Simulation summary

formula	space group	system	theory	remark	result
GeSSe	-	sheet, uniaxially strained in-plane by +1.2%, normal to a shortest lattice vector	DFT (r2SCAN)	-	E(ε) − E(0) 1.030 meV atom⁻¹; σ2D (uniaxial, tensile positive) 0.983 N/m
CuAu-I Ga₀.₅Al₀.₅As	-	-	GFN1-xTB (tight binding)	without LO-TO splitting	highest phonon wavenumber at q = 0 (without LO–TO splitting) 328 cm-1
Y₃Sc₂AlN₆	P3m1	P3m1-type order, 7% pairs of dissimilar atoms	DFT-PBE	-	cell volume per atom 12.6 Å³/atom
SrTa4V2O16	Amm2	-	DFT (r2SCAN)	-	largest atomic spin magnetic moment 0.000 μ_B
Nb3W3Zn4	Amm2	-	PET-OMAD-S (machine-learned potential)	without LO-TO splitting	highest phonon wavenumber at q = 0 (without LO–TO splitting) 338 cm-1
CoNi₂Cu₃	Pmmm	-3% [010] uniaxial strain, lateral dimensions fixed	DFT-PBE	doubtful	E(ε) − E(0) 7.674 meV atom⁻¹
SrZrPt₂Ga₂	Imm2	at p = 0.5 GPa	DFT-PBE	-	cell volume per atom 20.6 Å³/atom
double perovskite Ba₂ZnOsO₆	-	at p = 3 GPa	DFT-PBE	-	net magnetization 0.20 μB/atom
SnSi4C5	I-4m2	-	DFT-PBE	-	elastic constant C33 332.2 GPa; elastic constant C44 188.6 GPa; νH 0.184; Vickers hardness HV from an empirical formula 23.14 GPa; polycrystalline longitudinal sound velocity 9.723 km/s; shear sound speed (polycrystalline) 6.048 km/s
ZrAg₂	I4/mmm	-	DFT-PBE	-	cell volume per atom 19.2 Å³/atom
CrMo₅N₆	P3̄m1	-	PET-OMat-S (machine-learned potential)	-	B0 316 GPa
germanium monosulfide (GeS)	-	sheet, +1.2% in-plane biaxial strain	revPBE	-	directional harmonic mean hole mass ⟨1/mh*⟩⁻¹ 0.741 m_0; E(ε) − E(0) 1.014 meV atom⁻¹; mean in-plane 2D stress (positive = tensile) 0.388 N/m
rock-salt gadolinium phosphide	-	-	DFT-PBE	-	net magnetization 3.50 μB/atom
Gd₄Pt₇Si₂	Pbam	-	PBE+U	-	a-axis length 6.982 Å; length of lattice vector b 17.07 Å; c 4.128 Å
ordered Ba₀.₅Ca₀.₅Si₂	C222₁	(010) plane strained biaxially by +2.25%, remaining dimensions unchanged	vdW-DF2	-	near-Fermi-level density of states (DOS, window half-width ≈ 0.4 eV) 0.211 states/eV per atom
Ti2Pt2GeSi	R3m	-	DFT-PBE	-	a-axis length 4.202 Å; c 20.61 Å; calculated density 9.276 g/cm^3; ⟨dNN⟩ 2.552 Å; distance from silicon to the closest atom in its first coordination shell 2.537 Å; largest Si–ligand distance in the first coordination shell 2.560 Å